When PbBi2O4 (Cmcm) is calculated with HSE, the computed smallest direct band-gap energy E_g,dir is 2.48 eV.
We ran r²SCAN on Ba2MgPt2Zn (P-4m2) and found that its modulus of rigidity is 16 GPa and its modulus of elasticity is 43 GPa.
When Mg2SeS3 (P2_1) is calculated with HSE, the computed smallest direct band-gap energy E_g,dir is 3.38 eV and the computed E_g (with SOC) is 3.11 eV.
We ran r²SCAN on inverse spinel CuFe2O4 (Imma) and found that its bulk modulus B_0 is 179 GPa.